crystal & symmetry & method & result \\
\hline
BaMn$_{2}$FeSi$_{2}$O$_{9}$ & No. 5 & r²SCAN+U & distance between the nearest silicon and oxygen atoms 1.61 Å; distance between the nearest iron and oxygen atoms 1.87 Å; distance between the nearest manganese and oxygen atoms 1.89 Å; distance between the nearest barium and oxygen atoms 2.71 Å \\
PbSe$_{2}$O$_{5}$ & No. 14 & DFT (r2SCAN) & distance between the nearest selenium and oxygen atoms 1.66 Å; distance between the nearest lead and oxygen atoms 2.46 Å \\